Calculations on a Ni interstitial defect in monoclinic HfO2 (μ_tot(q = +1) = 1 μB, μ_tot(q = 0) = 0 μB) with DFT-r2SCAN (remark: a lower electronic state was found; one vibration describes it poorly; such barriers missed their lab check, and real ones can be far lower) yield an Eb,n (classical, CC diagram, q = +1 before capture) of 0.19 eV and a Marcus electron-capture barrier, q = +1 of 0.03 eV.